Within DFT-HSE06, sodium tetratitanate in P-1, No. 2 is found to have a computed smallest direct band-gap energy Eg,dir of 4.95 eV.
AcAg16Ga8Al7Se32 in P-4, No. 81 was studied in HSEsol, where its computed band gap equals 1.7 eV.
the UAl2Si (001) surface in P4/mmm, No. 123 was studied in RPBE, where its ΔE_H (RPBE) equals -0.05 eV.
Within DFT-r2SCAN, AlNbTe in P4/nmm, No. 129 is found to have a magnetization M of 0.0 Bohr magnetons per atom.
Within DFT-r2SCAN, NaZn6Mo16TcO56 in P1 is found to have a ΔHf of -2.0 eV/atom.
ZnAlSbTe in R3m was studied in r2SCAN+rVV10, where its magnetization M equals 0.0 Bohr magnetons per atom.
LiGaSi2O6 in C2/c was studied in DFT-r2SCAN, where its computed smallest direct band-gap energy Eg,dir equals 5.53 eV.
Within r2SCAN+rVV10, the (001) surface of LiCa4GaAs2Te3 in P2/m is found to have a surface energy per unit area of 0.7 J/m2.
Within r2SCAN+U+rVV10, NaNi2AlO6 in C2/m is found to have a theoretical density of 3.95 g/cc and an energy relative to the most stable decomposition products of 22 meV atom⁻¹.
Mg11HgB18O39 in P3m1, No. 156 was studied in DFT-r2SCAN, where its theoretical density equals 3.36 g/cc, its energy relative to the most stable decomposition products equals 22 meV atom⁻¹ and its cohesion energy equals 6.19 eV/atom.
Within DFT-r2SCAN, Mn6C3Sb2 in P42/m, No. 84 is found to have a cell volume per atom of 13 A^3/atom.
NaGaGeO4 in R3, No. 146 was studied in derived from the study of a defect (r2SCAN, against HSE06's band edges), and from the study of self-trapping (r2SCAN, with the carrier's self-interaction removed), where its energy change on substituting a proton for a hole equals -1.53 eV.
Within DFT-r2SCAN, Pt2CuGa in I4/mmm is found to have a theoretical density of 15.60 g/cc, an energy relative to the most stable decomposition products of -30 meV atom⁻¹, a cohesion energy of 5.04 eV/atom and an electronic DOS g(EF) of 0.24 per eV per atom.
YAuO2 in P63/mmc, No. 194 was studied in DFT-HSE06, where its computed band gap equals 3.6 eV.
The (110) surface of HfTe in I41md was studied in r2SCAN+rVV10, where its vacuum work function equals 3.5 eV.
Within DFT-r2SCAN, Ba2MnPd2 in P-3m1, No. 164 is found to have a ΔHf of -0.4 eV/atom.